DFT results

At the transition-state theory on PBEsol level, a single Ru adatom on a 1-ML pseudomorphic Ir overlayer on Cu(111) (remark: not checked against measurements; functionals disagree on its spin; the added element's arrangement is assumed; the prefactor is assumed, and may be tenfold off) shows a per-path rate constant for hopping in the lowest-barrier direction at 25 °C of 36000 s⁻¹, a per-path rate constant for hopping in the lowest-barrier direction at 100 °C of 2.1e+06 s⁻¹, a per-path rate constant for hopping in the lowest-barrier direction at 250 °C of 2.2e+08 s⁻¹ and a per-path rate constant for hopping in the lowest-barrier direction at 400 °C of 3.2e+09 s⁻¹.